First-principles data

Task: estimate the r²SCAN result for La₂Si₂As₂P₃H (P2₁).
Answer: formation energy -0.82 eV/atom

Q: What does r2SCAN+rVV10 give for HgSn₈ (Pmm2)?
A: The formation energy is 0.06 eV/atom.

Task: estimate the r²SCAN result for Li8Hg2Sn (R-3m).
Answer: formation energy -0.35 eV/atom

Q: What does r²SCAN give for Fe₃Pd (P4/mmm)?
A: The formation energy is -0.05 eV/atom.

Task: estimate the r2SCAN+rVV10 result for Sn₁₆Te₇O₄₀ (P1).
Answer: formation energy -1.67 eV/atom

Q: What does r²SCAN give for LiYB₄ (Cmmm)?
A: The formation energy is -0.45 eV/atom.

Task: estimate the r2SCAN+U result for MgVO₃ (Pnma).
Answer: formation energy -2.67 eV/atom

Q: What does HSE06 give for LiMgNiBi (F4̄3m)?
A: The formation energy is -0.28 eV/atom.

Q: What does r²SCAN give for Rh2Te (Fm-3m)?
A: The formation energy is -0.22 eV/atom.

Task: estimate the r²SCAN result for Mg₄Zr₃N₇ (R3).
Answer: formation energy -1.41 eV/atom

Task: estimate the r²SCAN result for Ba₄AgHgGeSb (R3m).
Answer: formation energy -0.75 eV/atom

Q: What does r²SCAN give for Ba₄Tc₆O₁₉ (I23)?
A: The formation energy is -2.12 eV/atom.

Q: What does r²SCAN give for TlMoF₄ (P2₁/c)?
A: The formation energy is -2.40 eV/atom.

Q: What does r2SCAN+rVV10 give for InSn4Sb7 (P21/m)?
A: The formation energy is -0.01 eV/atom.

Task: estimate the r2SCAN+rVV10 result for Li₂MgSnTe₄ (I4̄).
Answer: formation energy -0.77 eV/atom

Task: estimate the r2SCAN+rVV10 result for Tl₄Si₂Te₅Se (P1̄).
Answer: formation energy -0.31 eV/atom